Computed values

r²SCAN run on HfZrPt₂Ga₄ (space group Amm2) finished: maximum first-shell Zr–neighbour separation r_max = 3.563 Å
r²SCAN run on ZrIrCu (space group Cmcm), pressure: 10 GPa finished: maximum first-shell Zr–neighbour separation r_max = 3.325 Å, volumetric change = -4.721 %
r²SCAN+D3(BJ) run on ZrS3 (space group P21/m), +1.5% uniaxial strain along [100] finished: maximum first-shell Zr–neighbour separation r_max = 2.750 Å, average lateral strain = -0.215 %
r²SCAN run on CuBiZrS4 (space group Imma), at 0.5 GPa finished: maximum first-shell Zr–neighbour separation r_max = 2.610 Å, volumetric change = -0.686 %
r²SCAN run on β-ZrMo₂O₈, -0.75% strain applied along the [001] axis finished: maximum first-shell Zr–neighbour separation r_max = 2.295 Å, average lateral strain = 0.188 %
r²SCAN run on MgZr₃N (space group Pmmm), pressure: 4 GPa finished: maximum first-shell Zr–neighbour separation r_max = 2.237 Å, volumetric change = -3.594 %